Simulation summary

The S_As defect (site 2 of 4) in Ga6AlAs7 (space group Imm2) (1 in 14) was studied in DFT (r2SCAN), where its theoretical widest gap near the Fermi level equals 0.864 eV and its theoretical gap between filled and empty levels equals 0.000 eV. Within DFT-PBEsol, a nanosheet of UB2O6 is found to have an electron affinity of 5.4 eV. The neutral V_F defect (next to 2 Y) in NaLiY2F8 (space group Cmcm) (24-atom cell) was studied in hybrid DFT (HSE06), where its mean outward shift of the defect site's first shell of neighbours equals -0.010 Å and its largest shift of a host atom equals 0.140 Å. SrCaMgP2 (space group Cmc21) was studied in PET-OMAD-S (machine-learned potential), where its shear modulus (Hill average) equals 30.58 GPa, its Young's modulus (Hill average) equals 74.74 GPa, its Poisson's ratio (Hill average) equals 0.222, its longitudinal speed of sound in a polycrystal equals 5.399 km/s, its transverse speed of sound in a polycrystal equals 3.227 km/s and its elastic Debye temperature equals 367.6 K.